Calculated properties

| Crystal | Space group | System | Theory | Remark | Result | expt. |
|---|---|---|---|---|---|---|
| GeSe2 | Fdd2 | - | r²SCAN | - | G_VRH 12.63 GPa; Young's modulus (Voigt–Reuss–Hill average) 31.20 GPa; Poisson's ratio (Voigt–Reuss–Hill average) 0.235; aggregate compressional wave velocity V_P 2.836 km/s; v_t (polycrystal) 1.669 km/s; θ_D from the mean sound velocity 181.1 K | GeSe2 (amorphous): shear modulus = 11 GPa, Young's modulus = 27.5 GPa |
| ZrTiSn | P31m, No. 157 | neutral vacancy on the Ti sublattice (V_Ti), 27 atoms per supercell, pure elements as reference | HSE | doubtful: it includes the strain energy of another functional's geometry | ΔE_f 1.87 eV | - |
| LaNiIn (10-10) | P-62m, No. 189 | d_slab = 6.4 Å | HSE | - | electronic density of states near the Fermi level (within about 0.2 eV) 0.490 states/eV per atom | - |
| CaPb2Br6 | - | S substituting for Br (next to 3 Pb) in a sheet, 1 in 18 | r²SCAN | - | total spin magnetic moment of the cell 1 μ_B; maximum spin magnetic moment on a single atom 0.392 μ_B | - |